Simulation summary

Y4GaTe2Se (space group P2/m) by r²SCAN+rVV10 -> worst-axis ρ_0λ 30.3 ×10⁻¹⁶ Ω m²
tetragonal Mg3InGa2 (space group P4/mmm) by r2SCAN meta-GGA -> worst-axis ρ_0λ 8.81 ×10⁻¹⁶ Ω m²
orthorhombic MgMn2B6 (space group Immm) by r2SCAN meta-GGA -> worst-axis ρ_0λ 25.5 ×10⁻¹⁶ Ω m²
monoclinic Au5AlSn2 (space group C2/m) by r2SCAN meta-GGA -> worst-axis ρ_0λ 16.2 ×10⁻¹⁶ Ω m²
rhombohedral Ga3Bi2 (space group R-3c) by r²SCAN+rVV10 -> worst-axis ρ_0λ 20.8 ×10⁻¹⁶ Ω m²
BaAuSn4 (space group Cmcm) by r2SCAN meta-GGA -> worst-axis ρ_0λ 48.0 ×10⁻¹⁶ Ω m²
orthorhombic CaFeRh (space group Imma) by r2SCAN meta-GGA -> worst-axis ρ_0λ 26.6 ×10⁻¹⁶ Ω m²
rhombohedral La2MnIr3 (space group R-3m) by r2SCAN meta-GGA -> worst-axis ρ_0λ 20.8 ×10⁻¹⁶ Ω m²
orthorhombic Cu5AgAl2 (space group Pbam) by r2SCAN meta-GGA -> worst-axis ρ_0λ 8.37 ×10⁻¹⁶ Ω m²
rhombohedral La2Mg16Bi (space group R3m) by r2SCAN meta-GGA -> worst-axis ρ_0λ 35.2 ×10⁻¹⁶ Ω m²
TiV2Au (space group P42/mmc) by r2SCAN meta-GGA -> worst-axis ρ_0λ 20.7 ×10⁻¹⁶ Ω m²
orthorhombic Y2In2AlSn3 (space group Pmmm) by r2SCAN meta-GGA -> worst-axis ρ_0λ 12.5 ×10⁻¹⁶ Ω m²
hexagonal Sr3Cu2Zn4 (space group P-6m2) by r2SCAN meta-GGA -> worst-axis ρ_0λ 30.9 ×10⁻¹⁶ Ω m²
hexagonal AlZr3N2 (space group P6_3/mmc) by r2SCAN meta-GGA -> worst-axis ρ_0λ 31.1 ×10⁻¹⁶ Ω m²
monoclinic InGeTe3 (space group P2_1/m) by r²SCAN+rVV10 -> worst-axis ρ_0λ 82.5 ×10⁻¹⁶ Ω m²
rhombohedral La3Rh2 (space group R-3c) by r2SCAN meta-GGA -> worst-axis ρ_0λ 36.1 ×10⁻¹⁶ Ω m²